| Crystal | System | Functional | Remark | Share of the conduction band edge on Cd [%] | Spin splitting of the conduction band edge (minority minus majority) [eV] |
|---|---|---|---|---|---|
| heavily Cd-doped γ-InSe (R3m), [Cd] = 1.1×10²¹ cm⁻³ (6.25% of In sites) | bulk layered crystal, periodic array of neutral dopants, site beside 3 Se and 1 In (in its layer's lower half, along z), at the undoped r2SCAN+rVV10 lattice, site symmetry 3m, no spin-orbit coupling | TASK on r²SCAN+rVV10 geometries | not checked against measurements; another form is close in energy, and other methods may prefer it | 0.8 | 0.007 |